Q: What does SevenNet-0 (machine-learned potential) give for cubic Li₃Sb (+2.4% shear strain between [110] and [001]) (remark: without LO-TO splitting)?
A: The maximum zone-center phonon frequency (no LO-TO splitting) is 304 1/cm.